With HSE06 on r2SCAN geometries, we obtain for an O atom (neighbours Zn at 1.91 Å (which has 3 O), Ga at 1.93 Å (4 O), Zn at 2.12 Å (4 O), In at 2.26 Å (5 O); 2.48 Å from the defect) at an O vacancy (charge +2; the missing O was bonded to 2 In and 1 Zn; nearest metals In at 2.2 Å, In at 2.4 Å, Zn at 2.6 Å, Zn at 3.7 Å and Zn at 3.7 Å) in a-InGaZnO4 (low density, 5.53 g/cc) (remark: such values missed their lab check; a learned potential made the glass) a ¹⁷O QCC (C_Q) of 2.79 MHz and a η (EFG) of 0.74.